tetragonal V4Re3 (I4/mmm, tetragonal)
functional: OFR2
density of states within about 0.2 eV of the Fermi level: 0.536 states/eV per atom